DFT (PBE) run on Cd2SSe (space group #156) finished: heat of formation = -0.63 eV/atom